Formula  System  Method  Remark  Shortest O_ads–Mo_surf bond distance [angstrom]  Largest Ru-O bond length change upon adsorption [angstrom]
RuO4 adsorbed on bare Mo(110)  coverage 0.89 per nm², intact  r²SCAN+rVV10  partly dissociated, with a bond stretched by over 18%; at best metastable, as a reacted form is lower in r2SCAN+rVV10  2.07  0.395